First-principles data

## C₇H₆ClN₅Zn (space group P2₁/c)
r2SCAN+rVV10 results
density of states effective mass of holes: 16 m0
valence-band effective DOS at 300 K: 1.6e+21 cm^-3
energy separation between the two highest valence bands: 0.00 eV

## Tm(OH)2Cl (space group P21/m)
r2SCAN+rVV10 results
density of states effective mass of holes: 2.1 m0
valence-band effective DOS at 300 K: 7.4e+19 cm^-3
energy separation between the two highest valence bands: 0.16 eV

## RhSbSe₄ (space group C2/m)
r2SCAN+rVV10 results
density of states effective mass of holes: 0.97 m0
valence-band effective DOS at 300 K: 2.4e+19 cm^-3
energy separation between the two highest valence bands: 0.50 eV

## NaUO₃Cl (space group P2₁/m)
r2SCAN+rVV10 results
density of states effective mass of holes: 5.8 m0
valence-band effective DOS at 300 K: 3.5e+20 cm^-3
energy separation between the two highest valence bands: 0.10 eV

## LiICl4 (space group P21/c)
r2SCAN+rVV10 results
density of states effective mass of holes: 8.9 m0
valence-band effective DOS at 300 K: 6.6e+20 cm^-3
energy separation between the two highest valence bands: 0.00 eV

## C₃H₁₀I₃NO₃Pb (space group C2)
r2SCAN+rVV10 results
density of states effective mass of holes: 2.7 m0
valence-band effective DOS at 300 K: 1.1e+20 cm^-3
energy separation between the two highest valence bands: 0.03 eV

## Ba(OH)₂·H₂O (space group Pmc2₁)
r2SCAN+rVV10 results
density of states effective mass of holes: 4.1 m0
valence-band effective DOS at 300 K: 2.1e+20 cm^-3
energy separation between the two highest valence bands: 0.27 eV

## CuHPO₃·2H₂O (space group P2₁/c)
r2SCAN+rVV10 results
density of states effective mass of holes: 12 m0
valence-band effective DOS at 300 K: 1e+21 cm^-3
spacing between the uppermost valence band and the next one of like spin: 0.00 eV

## Sn2NbCl8 (space group C2/m)
r2SCAN+rVV10 results
density of states effective mass of holes: 3.7 m0
valence-band effective DOS at 300 K: 1.8e+20 cm^-3
spacing between the uppermost valence band and the next one of like spin: 1.49 eV

## AlOCl (space group Pmmn)
r2SCAN+rVV10 results
density of states effective mass of holes: 4.6 m0
valence-band effective DOS at 300 K: 2.5e+20 cm^-3
energy separation between the two highest valence bands: 0.00 eV

## KOsOCl₄ (space group C2/m)
r2SCAN+rVV10 results
density of states effective mass of holes: 5.7 m0
valence-band effective DOS at 300 K: 3.4e+20 cm^-3
spacing between the uppermost valence band and the next one of like spin: 0.03 eV

## rubidium thallium neptunium selenide RbTlNpSe₃ (space group P2₁/m)
r2SCAN+rVV10 results
density of states effective mass of holes: 1.8 m0
valence-band effective DOS at 300 K: 5.9e+19 cm^-3
spacing between the uppermost valence band and the next one of like spin: 0.10 eV

## ZnMoO4 (space group C2/c)
r2SCAN+rVV10 results
density of states effective mass of holes: 3.2 m0
valence-band effective DOS at 300 K: 1.5e+20 cm^-3
energy separation between the two highest valence bands: 0.10 eV

## CuAsO₄ (space group C2/m)
r2SCAN+rVV10 results
density of states effective mass of holes: 3.3 m0
valence-band effective DOS at 300 K: 1.5e+20 cm^-3
energy separation between the two highest valence bands: 1.01 eV

## Ge₂IBr₃ (space group C2/m)
r2SCAN+rVV10 results
density of states effective mass of holes: 3.3 m0
valence-band effective DOS at 300 K: 1.5e+20 cm^-3
energy separation between the two highest valence bands: 0.08 eV

## Zr(NH₃)F₄ (space group P1̄)
r2SCAN+rVV10 results
density of states effective mass of holes: 2.8 m0
valence-band effective DOS at 300 K: 1.2e+20 cm^-3
energy separation between the two highest valence bands: 0.13 eV

## YBrCl2 (space group C2/m)
r2SCAN+rVV10 results
density of states effective mass of holes: 2.2 m0
valence-band effective DOS at 300 K: 8e+19 cm^-3
energy separation between the two highest valence bands: 0.05 eV

## TlNBr (space group P2₁/c)
r2SCAN+rVV10 results
density of states effective mass of holes: 2.2 m0
valence-band effective DOS at 300 K: 8.3e+19 cm^-3
energy separation between the two highest valence bands: 0.00 eV

## RuOBr2 (space group Immm)
r2SCAN+rVV10 results
density of states effective mass of holes: 1.8 m0
valence-band effective DOS at 300 K: 5.8e+19 cm^-3
spacing between the uppermost valence band and the next one of like spin: 0.04 eV

## copper technetium oxide CuTc₂O₈ (space group P1̄)
r2SCAN+rVV10 results
density of states effective mass of holes: 13 m0
valence-band effective DOS at 300 K: 1.2e+21 cm^-3
spacing between the uppermost valence band and the next one of like spin: 0.36 eV

## C₉H₁₀EuNO₁₂ (space group P1̄)
r2SCAN+rVV10 results
density of states effective mass of holes: 12 m0
valence-band effective DOS at 300 K: 1e+21 cm^-3
spacing between the uppermost valence band and the next one of like spin: 0.00 eV
ΔE to VB top of opposite spin: 0.08 eV

## NaScAt₄ (space group P2/m)
r2SCAN+rVV10 results
density of states effective mass of holes: 2.4 m0
valence-band effective DOS at 300 K: 9.4e+19 cm^-3
energy separation between the two highest valence bands: 0.07 eV

## InBr₂F (space group Immm)
r2SCAN+rVV10 results
density of states effective mass of holes: 6.1 m0
valence-band effective DOS at 300 K: 3.8e+20 cm^-3
energy separation between the two highest valence bands: 0.06 eV

## YFe2O4 (space group C2/m)
DFT-HSE06 results
density of states effective mass of holes: 18 m0
valence-band effective DOS at 300 K: 2e+21 cm^-3

## lead sulfide PbS (space group Cmcm)
r2SCAN+rVV10 results
density of states effective mass of holes: 0.61 m0
valence-band effective DOS at 300 K: 1.2e+19 cm^-3
energy separation between the two highest valence bands: 0.54 eV

## KNaSnS2 (space group C2/m)
r2SCAN+rVV10 results
density of states effective mass of holes: 5.0 m0
valence-band effective DOS at 300 K: 2.8e+20 cm^-3
energy separation between the two highest valence bands: 0.07 eV

## copper manganese bromide CuMn₅Br₁₂ (space group C2/m)
r2SCAN+U+rVV10 results
density of states effective mass of holes: 6.1 m0
valence-band effective DOS at 300 K: 3.8e+20 cm^-3
spacing between the uppermost valence band and the next one of like spin: 0.03 eV

## C₃H₈O₆P₂Zn (space group P2₁/c)
r2SCAN+rVV10 results
density of states effective mass of holes: 4.9 m0
valence-band effective DOS at 300 K: 2.8e+20 cm^-3
energy separation between the two highest valence bands: 0.00 eV

## CdSe₆Br₂ (space group C2/m)
r2SCAN+rVV10 results
density of states effective mass of holes: 4.6 m0
valence-band effective DOS at 300 K: 2.4e+20 cm^-3
energy separation between the two highest valence bands: 0.33 eV

## As2OS2 (space group P-1)
r2SCAN+rVV10 results
density of states effective mass of holes: 1.9 m0
valence-band effective DOS at 300 K: 6.7e+19 cm^-3
energy separation between the two highest valence bands: 0.22 eV

## copper nickel chloride Cu₃NiCl₈ (space group C2/m)
r2SCAN+U+rVV10 results
density of states effective mass of holes: 5.3 m0
valence-band effective DOS at 300 K: 3.1e+20 cm^-3
spacing between the uppermost valence band and the next one of like spin: 0.04 eV

## Zr₂Se₃S₃ (space group Pm)
r2SCAN+rVV10 results
density of states effective mass of holes: 1.2 m0
valence-band effective DOS at 300 K: 3.1e+19 cm^-3
energy separation between the two highest valence bands: 0.21 eV